Computed values

1. Ga₄AlBAs₄Sb₂ (#8): BEEF-vdW E_mix (ref. Ga₂BAs₂Sb and Ga₂AlAs₂Sb, both Imm2) 16.16 meV atom⁻¹